Simulation summary

1. PdSe₂ (R-3m): r²SCAN+rVV10 interband ε2 (3 eV) 12, interband ε2 (5 eV) 2.9
2. Al₃Au₅ (P4/mmm): DFT (r2SCAN) interband ε2 (3 eV) 13, interband ε2 (5 eV) 4.6
3. AlMg₅Y₆ (Cmmm): DFT (r2SCAN) interband ε2 (3 eV) 11, interband ε2 (5 eV) 5.4
4. BaGe₂LaRu₂ (P4mm): DFT (r2SCAN) interband ε2 (0.5 eV) 21, interband ε2 (0.75 eV) 14, interband ε2 (1 eV) 21, interband ε2 (1.25 eV) 24, interband ε2 (1.5 eV) 20, interband ε2 (2 eV) 15
5. LaNi₆Sn₆ (Immm): DFT (r2SCAN) interband ε2 (3 eV) 15, interband ε2 (5 eV) 12
6. GeRh₄Sc₂Si (Amm2): DFT (r2SCAN) interband ε2 (0.5 eV) 34, interband ε2 (0.75 eV) 33, interband ε2 (1 eV) 19, interband ε2 (1.25 eV) 15, interband ε2 (1.5 eV) 15, interband ε2 (2 eV) 21
7. HoZrSb (I4/mmm): r²SCAN+rVV10 interband ε2 (3 eV) 12, interband ε2 (5 eV) 10
8. As₃Ir₄La₂Sb (P-4m2): DFT (r2SCAN) interband ε2 (3 eV) 12, interband ε2 (5 eV) 9.8
9. SrRh12Si6 (R-3m): DFT (r2SCAN) interband ε2 (3 eV) 12, interband ε2 (5 eV) 6.7
10. Sc6C2O3N (C2/m): DFT (r2SCAN) interband ε2 (3 eV) 6.2, interband ε2 (5 eV) 6.1
11. Ga₂MnSc (Cmcm): DFT (r2SCAN) interband ε2 (0.5 eV) 29, interband ε2 (0.75 eV) 23, interband ε2 (1 eV) 24, interband ε2 (1.25 eV) 27, interband ε2 (1.5 eV) 29, interband ε2 (2 eV) 21
12. MoSi (Pnma): DFT (r2SCAN) interband ε2 (3 eV) 17, interband ε2 (5 eV) 12
13. In₂Sn (I4/mmm): DFT (r2SCAN) interband ε2 (3 eV) 5.3, interband ε2 (5 eV) 1.2
14. InLa₄Ni (C2/c): DFT (r2SCAN) interband ε2 (0.5 eV) 85, interband ε2 (0.75 eV) 60, interband ε2 (1 eV) 50, interband ε2 (1.25 eV) 40, interband ε2 (1.5 eV) 28, interband ε2 (2 eV) 20
15. ScTa2NbC4 (P2/m): DFT (r2SCAN) interband ε2 (3 eV) 13, interband ε2 (5 eV) 13
16. ScHfSi2 (Amm2): DFT (r2SCAN) interband ε2 (3 eV) 16, interband ε2 (5 eV) 11